At the DFT-PBE level, Ca1 Ir2 O6 in P-31m, No. 162 shows a magnetization M of 0.00 Bohr magnetons per atom.
According to r2SCAN+D4, PBrCl3 in P21 has a magnetization M of 0.00 Bohr magnetons per atom.
According to DFT-PBE, Li15Mg2Si3 in R-3m has a magnetization M of 0.00 Bohr magnetons per atom.
At the DFT-r2SCAN level, Cd2 Te3 Tl2 in C2/m, No. 12 shows a magnetization M of 0.00 Bohr magnetons per atom.
At the DFT-r2SCAN level, Ba1 Cs1 O6 Pa1 Zr1 in F-43m, No. 216 shows a magnetization M of 0.00 Bohr magnetons per atom.
According to DFT-r2SCAN, Eu2PtAsCl in R3m has a magnetization M of 2.82 Bohr magnetons per atom.
According to DFT-r2SCAN, La2Ni9Zn2Al6 in R-3m has a magnetization M of 0.00 Bohr magnetons per atom.
At the DFT-r2SCAN level, ScHf2Fe6 in I41/amd shows a magnetization M of 1.18 Bohr magnetons per atom.
At the DFT-r2SCAN level, Eu1 Ga1 Ge1 in P63/mmc, No. 194 shows a magnetization M of 0.00 Bohr magnetons per atom.
At the DFT-r2SCAN level, Al3 B1 O6 in P21, No. 4 shows a magnetization M of 0.00 Bohr magnetons per atom.
At the r2SCAN+rVV10 level, Ag1 Nb1 Rb2 S4 in I-4, No. 82 shows a magnetization M of 0.00 Bohr magnetons per atom.
According to DFT-r2SCAN, ZrRu3B in Pm-3m has a magnetization M of 0.00 Bohr magnetons per atom.
At the DFT-r2SCAN level, Ag2 Si2 Y1 in I4/mmm, No. 139 shows a magnetization M of 0.00 Bohr magnetons per atom.
At the DFT-r2SCAN level, SrCaNb2O6 in Pmn21 shows a magnetization M of 0.00 Bohr magnetons per atom.
According to DFT-r2SCAN, I2 Ni3 O12 in P2, No. 3 has a magnetization M of 0.00 Bohr magnetons per atom.
According to DFT-PBE, Al1 Cs3 Eu1 Te4 in P1, No. 1 has a magnetization M of 0.78 Bohr magnetons per atom.
According to DFT-r2SCAN, Mo1 P5 in P21/m, No. 11 has a magnetization M of 0.00 Bohr magnetons per atom.
At the DFT-PBE level, ZrO2 in Pca21 shows a magnetization M of 0.00 Bohr magnetons per atom.
According to r2SCAN+rVV10, Cu2 Gd1 Pt1 Zn2 in C2221, No. 20 has a magnetization M of 0.00 Bohr magnetons per atom.
At the r2SCAN+rVV10 level, Ba3 Cd2 Li2 S6 in P-3m1, No. 164 shows a magnetization M of 0.00 Bohr magnetons per atom.
According to r2SCAN+rVV10, Pb1 S2 Ta2 in P-3m1, No. 164 has a magnetization M of 0.00 Bohr magnetons per atom.
At the DFT-r2SCAN level, RbYbSe2 in R-3m shows a magnetization M of 0.00 Bohr magnetons per atom.
According to DFT-r2SCAN, As1 Ho1 Se1 in Pnma, No. 62 (remark: 4f moments left out) has a magnetization M of 0.00 Bohr magnetons per atom.
At the DFT-PBE level, Cl2 I1 Na1 in R-3m, No. 166 shows a magnetization M of 0.00 Bohr magnetons per atom.
According to r2SCAN+rVV10, Ra4 S3 in Pm-3m, No. 221 has a magnetization M of 0.00 Bohr magnetons per atom.
At the DFT-r2SCAN level, Cs1 H4 Na2 Rb1 in P4mm, No. 99 shows a magnetization M of 0.00 Bohr magnetons per atom.
According to DFT-r2SCAN, Li1 Ni1 O2 in P21/c, No. 14 (remark: the magnetic order is undecided) has a magnetization M of 0.00 Bohr magnetons per atom.
According to DFT-PBE, Cl3 I2 Rb3 in Cmcm, No. 63 has a magnetization M of 0.00 Bohr magnetons per atom.
According to HSEsol, Li3 Se4 Ta1 in I-42m, No. 121 has a magnetization M of 0.00 Bohr magnetons per atom.
According to r2SCAN+U, Mg1 O4 V2 in P21/c, No. 14 has a magnetization M of 0.00 Bohr magnetons per atom.
At the r2SCAN+rVV10 level, As3 Ba1 Gd1 Th1 in P3m1, No. 156 shows a magnetization M of 0.00 Bohr magnetons per atom.
According to DFT-PBE, Al2 Eu1 La1 O6 in R32, No. 155 has a magnetization M of 0.60 Bohr magnetons per atom.